HSE06 on r2SCAN geometries run on amorphous phase of InGaZnO4 (270 K/ps quench), In atom (with a share of the trapped electrons; neighbours O at 2.05, 2.13 and 2.18 Å; nearest metal In at 2.80 Å; 4.16 Å from the defect) at an O vacancy holding one H (charge -1; as H on metal; the missing O was bonded to 2 In and 2 Ga; nearest metals Ga at 1.8 Å, Ga at 2.3 Å, In at 2.5 Å, Zn at 3.4 Å and In at 3.5 Å) (remark: such values missed their lab check, which had only other elements; a learned potential made the glass; the structure isn't a minimum in HSE06; it may ionize in a larger cell; metals trap two of the electrons, and in HSE06 such forms are almost never as stable as charge +1; includes a lasting rearrangement of the glass) finished: ¹¹⁵In quadrupolar coupling constant C_Q = 316 MHz, quadrupole asymmetry parameter η = 0.71
r2SCAN run on a-InGaZnO (In:Ga:Zn = 4:2:3), In atom (bonded to 5 O; 2.68 Å from the defect) at an O vacancy (charge +2; the missing O was bonded to 3 In; nearest metals In at 2.3 Å, In at 2.4 Å, In at 2.7 Å, Ga at 3.0 Å and Zn at 3.1 Å) (remark: such values missed their lab check, which had only other elements; a learned potential made the glass; includes a lasting rearrangement of the glass) finished: ¹¹⁵In quadrupolar coupling constant C_Q = 381 MHz, quadrupole asymmetry parameter η = 0.61